DFT results

At the r2SCAN on HSE06 geometries level, a substitutional palladium impurity at the aluminum site in corundum (aluminium oxide) (charge -2, spin 1/2, about C1 symmetry, nucleus: O with 3 Al at 1.78 to 1.88 Å and 1 Pd at 2.41 Å, 2.41 Å from the atom with the most spin) (remark: in a test radical the isotropic part was over 25% off the all-electron value) shows an isotropic hyperfine parameter a for ¹⁷O of -12.9 MHz and a uniaxial hyperfine constant b of the oxygen-17 nucleus (A∥ = a + 2b) of -4.02 MHz.

At the r2SCAN on HSE06 geometries level, a substitutional magnesium impurity at the hafnium site adjacent to a substitutional tungsten impurity at the hafnium site in monoclinic hafnium dioxide (No. 14) (charge -1, spin 1/2, about C1 symmetry, nucleus: O with 3 Hf at 2.15 to 2.26 Å and 1 W at 2.17 Å, 2.17 Å from the atom with the most spin) (remark: in a test radical the isotropic part was over 25% off the all-electron value) shows an isotropic hyperfine parameter a for ¹⁷O of -6.76 MHz and a uniaxial hyperfine constant b of the oxygen-17 nucleus (A∥ = a + 2b) of -4.61 MHz.

At the r2SCAN on HSE06 geometries level, a substitutional aluminum impurity at the zirconium site adjacent to a substitutional nitrogen impurity at the oxygen site in m-zirconium oxide (charge +1, spin 1/2, on the O site with 3 Zr at a mean 2.09 Å, about C1 symmetry, nucleus: O with 3 Zr at 2.03 to 2.19 Å, 2.84 Å from the atom with the most spin) (remark: this charge is never the stable one; in a test radical the isotropic part was over 25% off the all-electron value) shows an isotropic hyperfine parameter a for ¹⁷O of -7.66 MHz and a uniaxial hyperfine constant b of the oxygen-17 nucleus (A∥ = a + 2b) of -3.60 MHz.